First-principles data

AlNbCN (P3m1) was studied in r²SCAN, where its lattice constant a equals 3.237 Å, its lattice constant c equals 5.530 Å, its density equals 4.827 g/cm³, its mean distance to the nearest neighbour equals 1.990 Å and its shortest distance between two atoms equals 1.955 Å.
Within r²SCAN, Ti substituting for Ca (next to 12 Al and 4 Ca) in Ca3YAl8 (P3m1) (1 in 9) is found to have a lattice constant a of 5.588 Å, a lattice constant c of 9.043 Å, a mean distance from the doped site to its 16 nearest neighbours of 3.237 Å and a change in volume per atom of -2.388 %.
The Te_Se defect (next to 2 Sn and 1 Ti) in SnTiSe₄ (P2/c) (with 6.25% tellurium) was studied in r2SCAN+D3(BJ), where its lattice constant a equals 6.175 Å, its lattice constant b equals 7.544 Å, its lattice constant c equals 6.415 Å, its mean distance from the doped site to its 3 nearest neighbours equals 2.872 Å and its change in volume per atom equals 1.732 %.
The Ti_Ca defect in Ga₄CaO₇ (C2/c) (on 1 of 4 sublattice sites) was studied in r²SCAN, where its lattice constant a equals 12.96 Å, its lattice constant b equals 9.094 Å, its lattice constant c equals 5.598 Å, its mean distance from the doped site to its 5 nearest neighbours equals 2.170 Å and its change in volume per atom equals -1.574 %.
The Ti_Zr defect in Fe₃MoZr₂ (R-3m) (on 1 of 12 sublattice sites) was studied in r²SCAN, where its lattice constant a equals 5.075 Å, its lattice constant c equals 12.55 Å, its mean distance from the doped site to its 16 nearest neighbours equals 2.993 Å and its change in volume per atom equals -0.868 %.
The Ag_Fe defect in iron monosilicide (FeSi) (Pm-3m) (with 12.5% silver) was studied in r²SCAN, where its lattice constant a equals 2.793 Å, its mean distance from the doped site to its 8 nearest neighbours equals 2.530 Å and its change in volume per atom equals 7.429 %.
Within r²SCAN, the Sc_Hf defect (14-fold site) in Ti2Ni-type PtHf₂ (on 1 of 16 sublattice sites) is found to have a lattice constant a of 12.45 Å, a mean distance from the doped site to its 2 nearest neighbours of 2.698 Å and a change in volume per atom of -0.058 %.
Within HSE06, the In_Tl defect in Tl₂PdF₆ (P-3m1) (on 1 of 6 sublattice sites) is found to have a lattice constant a of 6.016 Å and a change in volume per atom of 0.302 %.
Within r²SCAN, the Mg_Bi defect in bismuth orthosilicate (Bi₄Si₃O₁₂) (I-43d) (on 1 of 8 sublattice sites) is found to have a lattice constant a of 10.23 Å, a mean distance from the doped site to its 3 nearest neighbours of 1.989 Å and a change in volume per atom of -2.384 %.
Within r²SCAN, Ge substituting for Ga in Sr3Ir4Ga4 (I-42m) (1 in 12) is found to have a lattice constant a of 7.747 Å, a lattice constant c of 7.747 Å, a mean distance from the doped site to its 4 nearest neighbours of 2.492 Å and a change in volume per atom of -0.145 %.
GaRh₇ (Fm-3m) was studied in r²SCAN, where its lattice constant a equals 7.598 Å.
Within r²SCAN, Ga₅In₂Sb₇ (R3m) is found to have a lattice constant a of 4.424 Å and a lattice constant c of 75.96 Å.